Calculated properties

At the PBEsol level, anatase TiO$_{2}$:Ga,H (1 Ga replacing Ti, 1 interstitial H, 8-formula-unit cell) (lowest-energy configuration found, zero stress, space group P1, axes of the ideal anatase cell with a ≤ b) (remark: the same calculation in r2SCAN+rVV10 missed its lab check) shows a frequency of the a-polarised soft phonon of 141 cm-1, an ω$_{soft}$ (E ∥ b) of 140 cm-1, an ω$_{soft}$ (E ∥ c) of 305 cm-1, a soft-mode share of the a-axis lattice permittivity of 0.13, a soft-mode share of the b-axis lattice permittivity of 0.12 and a proportion of the ionic dielectric response along c arising from the soft phonon of 0.35. At the r2SCAN+rVV10 level, rutile TiO2 with 2 N for O and 1 O vacancy in 8 formula units (lowest arrangement found, stress-free, space group Imm2, the ideal rutile cell's axes a ≤ b) (remark: this method missed its lab check; undoped rutile TiO2 comes out much too soft) shows a frequency of the a-polarised soft phonon of 121 cm-1, an ω$_{soft}$ (E ∥ b) of 121 cm-1, an ω$_{soft}$ (E ∥ c) of 132 cm-1, a soft-mode share of the a-axis lattice permittivity of 0.20, a soft-mode share of the b-axis lattice permittivity of 0.20 and a proportion of the ionic dielectric response along c arising from the soft phonon of 0.48. According to r2SCAN+rVV10, rutile TiO2 with 1 Zr for Ti in 8 formula units ((101) film clamped to the lattice of RuO2, space group P-1, the ideal rutile cell's axes) (remark: this method missed its lab check; functionals disagree on whether it's polar; for one orientation of the dopants; r2SCAN+rVV10 missed a lab check of how strain shifts anatase's soft mode; undoped rutile TiO2 comes out much too soft) has a frequency of the a-polarised soft phonon of 28 cm-1, an ω$_{soft}$ (E ∥ b) of 47 cm-1, an ω$_{soft}$ (E ∥ c) of 47 cm-1, a soft-mode share of the a-axis lattice permittivity of 0.13, a soft-mode share of the b-axis lattice permittivity of 0.39 and a proportion of the ionic dielectric response along c arising from the soft phonon of 0.30. At the LDA level, rutile-structured TiO$_{2}$ ((110) film strained 25% of the way to the lattice of MoO2, space group Imma, the ideal rutile cell's axes a ≤ b) (remark: the same calculation in r2SCAN+rVV10 missed its lab check; r2SCAN+rVV10 missed a lab check of how strain shifts anatase's soft mode; undoped rutile TiO2 comes out much too soft) shows a frequency of the a-polarised soft phonon of 105 cm-1, an ω$_{soft}$ (E ∥ b) of 105 cm-1, an ω$_{soft}$ (E ∥ c) of 100 cm-1, a soft-mode share of the a-axis lattice permittivity of 0.15, a soft-mode share of the b-axis lattice permittivity of 0.15 and a proportion of the ionic dielectric response along c arising from the soft phonon of 0.27.